Computed values

PBEsol on HSE06 geometries gives a mercury atom occupying a silicon lattice site in 4H-SiC (4H polytype, charge 0, spin 1, on the hexagonal site of Si, about Cs symmetry, nucleus: Si with 4 C at 1.84 to 1.88 Å, 1.84 Å from the atom with the most spin) a Voronoi spin population of the atom of 0.005 electrons.
rev-vdW-DF2 predicts that cluster of 2 Ni atoms on Si(111) terminated by a single H on each top Si atom (most stable structure found, including reactions with the surface) (remark: the same calculation in r2SCAN+rVV10 missed its lab check; an atom lies within the surface; the lowest form lies wholly beneath the top layer; it reacts with the surface, and a lower structure may well be missing) has a formation energy per atom with respect to bulk metal of 0.80 eV.
r2SCAN+rVV10 predicts that F-adsorbed Cu(100) (θ = 7.9 F/nm², initially adsorbate-free surface) (in-plane supercell area: 1.01 nm2) has an average Bader charge, before surface modification, on surface Cu atoms that receive 1 added F of -0.02 e, a mean Bader charge of surface Cu bonded to 1 added F, after modification of 0.32 e, an average initial length of the Cu–Cu back bonds left unbroken by the modification, for surface Cu atoms that bond to 1 added F of 2.499 Å and a post-modification average Cu–Cu back-bond distance (unbroken bonds) at surface Cu sites with 1 added F of 2.513 Å.
r²SCAN predicts that Al on Ga's site next to interstitial O in InGaZnO4 [P2/m] (with its cations ordered, net spin 1 μB at charge +1 and 0 μB at charge 0) (remark: one charge would lose its carrier to a band; from an extrapolated curve; such values missed their lab check) has an E(q = +1, Req of q = 0) − E(q = +1, Req of q = +1) of 0.80 eV and an electron–phonon coupling strength (Huang–Rhys factor) in charge state +1, from the geometry of charge state 0 of 28.
LC-ωPBE-D3(BJ)/SMD//B3LYP-D4 predicts that aqueous H2SO5 oxidation of the Si-C bond in a Si(OH)F2-CH3 cluster representing low-k SiCOH (stepwise oxidation by 1 molar preassociated etchant with 3 added explicit waters) (remark: this method missed its lab check; B3LYP-D4 and ωB97M-V disagree, so the saddle may be misplaced) has an effective activation Gibbs energy at 25 °C (maximum rise above the lowest preceding minimum, reactants included) of 171.2 kJ mol⁻¹ and a log10(k_Eyring/s⁻¹) per bond at 25 °C with 1 mol/L pre-associated etchant of -17.2.
ωB97M-V/SMD//B3LYP-D4 with no outer waters predicts that the aqueous conversion of [Zr(C9H6NO)(OH)3(H2O)] (distorted octahedral, singlet, ligand bound by 1 phenolic O and 1 ring N) to [Zr(C9H6NO)(OH)3(H2O)2] (octahedral, singlet, ligand bound by 1 phenolic O) (balanced by liquid water; ligand, in any protonation state: 8-hydroxyquinolinate) (remark: not checked against measurements) has a ΔG⦵ at 25 °C of 34.7 kJ mol⁻¹.
r2SCAN ΔSCF on r2SCAN+rVV10 geometries predicts that a Cl atom (bonded to Ta, and to Hf of the surface; one of 2 alike) of intact adsorbed TaCl5 on bare (-111) surface of monoclinic HfO2 (coverage = 0.76/nm2) (remark: not checked against measurements) has a core-level Cl 2p3/2 binding-energy shift relative to Cl bonded to Ta in gaseous TaCl5, a mean over 5 such atoms of -1.99 eV, a Cl 2p3/2 initial-state CLS relative to the Cl bonded to Ta in the free TaCl5 molecule, mean of 5 such atoms of -0.92 eV and a screening contribution to the Cl 2p3/2 CLS with respect to Cl bonded to Ta in TaCl5(g), averaged over 5 such reference atoms of -1.07 eV.
r2SCAN+rVV10 gives the reaction O-H* + SnCl4 → O-SnCl3* + HCl (first ligand exchange) on hydroxylated α-Al2O3(0001) with 15.3 bridging OH per nm² (computational cell spanning 1.37 nm^2) (remark: this method missed its lab check on barriers) an energy barrier relative to the adsorbed reactants of 0.70 eV, a ΔE‡ relative to separated reactants of -0.72 eV, an Ea,rev (from adsorbed products) of 0.34 eV and an effective activation barrier E_eff (maximum height of any state above any preceding state, desorption included) of 0.81 eV.
HSE06 on r2SCAN geometries gives an O atom (bonded to 1 Ga and 3 Zn; 3.64 Å from the defect) at interstitial H (charge +1; as a hydroxyl; nearest metals Zn at 2.5 Å, Zn at 2.5 Å, Zn at 2.6 Å, Zn at 2.8 Å and Zn at 2.9 Å) in amorphous Ga-Zn oxide (Ga:Zn = 1:5) (remark: such values missed their lab check; a learned potential made the glass; includes a lasting rearrangement of the glass; the sign means little, as η is near 1) a ¹⁷O quadrupolar coupling constant C_Q of 3.48 MHz.
RPBE gives a pseudomorphically strained Al thin film on an adsorbate-free cubic TaN(100) substrate (remark: the same calculation in r2SCAN+rVV10 missed its lab check on wetting; depends on the slab's thickness, as the crystal is unstable; includes a change of the substrate itself; a soft, vacancy-free slab, unlike the real crystal) a per-atom energy of deposited monolayer 1 relative to the unstrained bulk metal (negative if the film wets the substrate) of 0.06 eV, a film growth energy per atom for monolayer 2, referenced to the relaxed bulk metal of 0.09 eV and a γ(1 ML/substrate) − γ(bare substrate), with μ_metal = E_bulk of 0.09 J m-2.
transition-state theory on RPBE//r2SCAN+rVV10 predicts that the reaction H* + H* → H2(g) (recombinative desorption) at two top atoms that face each other across a trough (Ge-H and Sn-H) on H-covered Ge(110) (1.36 nm² cell) (remark: r2SCAN+rVV10 missed its lab check on barriers) has a log₁₀ of the first-order rate constant for barrier crossing at 300 °C, in s⁻¹ of 5.7, a log₁₀ of the first-order rate constant for barrier crossing at 400 °C, in s⁻¹ of 7.1 and a log₁₀ of the first-order rate constant for barrier crossing at 500 °C, in s⁻¹ of 8.0.
GGA-PBEsol predicts that diffusion of the pair of substitutional O and a vacancy on N sites along the Σ13 (31-40) twin boundary in WC-type TaN (remark: not checked against measurements) has an energy of the defect at the boundary minus that of the same defect in bulk TaN of -3.76 eV.
r2SCAN ΔSCF gives an O atom (neighbours Ga at 1.84 Å (which has 4 O), Zn at 1.88 Å (4 O), Zn at 1.90 Å (4 O)) in amorphous gallium-zinc oxide (1:2 Ga:Zn) (melt-quench model no. 5, without defects) (remark: not checked against measurements; a learned potential made the glass) an O 1s chemical shift in binding energy, referenced to the average of all O sites in the defect-free film of 0.07 eV.
r2SCAN ΔSCF on r2SCAN+rVV10 geometries predicts that a surface Zr atom (bonded to 6 O; 1.3 Å below the adsorbate-free surface's top heavy atom) beside the adsorbed product of the step O-H* + (O)2Zr(NMe2)2* → (O)3Zr(NMe2)* + HNMe2 (earlier: Zr(NMe2)4 binds at O-H and loses NMe2 as HNMe2, then the grafted group loses NMe2 as HNMe2 to another O-H) on hydroxylated monoclinic ZrO2(-111), with 4.5 bridging OH per nm² (coverage 0.75 per nm²) (remark: its lab check passed, but had no case like this; the product may have lower forms; less sure, as electrons probably drifted into a level that the hole pulls down; less sure for a transition metal in a compound) has a Zr 3d5/2 binding energy shift relative to the substrate peak of 0.29 eV and a final-state term of ΔEB(Zr 3d5/2) relative to the substrate peak of 0.05 eV.
HSE predicts that an As vacancy near the interface of Al2O3 on As-terminated GaAs(001) (IF 1, upper As-terminated (001) GaAs face against Al2O3, depth 0.7 Å in GaAs, NN: 2 Al, 2 Ga) (remark: one site in one model; the defect moves or rebonds away from this site; this method missed its lab check) has a Fermi-contact term A_iso for Ga-69, atom of highest spin density, q = 0 of 6.3 MHz.
r²SCAN gives interstitial H near the interface of HfO2 on GaAs(110) (1.9 Å into the GaAs from interface 2, the lower (110) face of GaAs against HfO2, bonded to 1 As + 1 Ga at charge +1, bonded to 1 Ga at charge -1) (remark: one site in one model; one charge is only metastable; includes a wider rearrangement of the stack; not converged with the cell's size; the same calculation in HSE06 missed its lab check) a trap energy ET − EV for the 0/-1 transition, with respect to the GaAs valence band of -0.24 eV.